β-ZrF4(-111), top Zr atom (originally bonded to 6 F) carrying 3 H (the surface has 3 F fewer), 1.80 nm² cell; r2SCAN+rVV10; q_Bader(Zr): 2.61 e; Σq_Bader over the ligands: -1.47 e; outward movement of the Zr atom: -0.06 Å; shortest bond distance from the Zr atom to the surface: 2.08 Å; number of remaining Zr–surface bonds: 3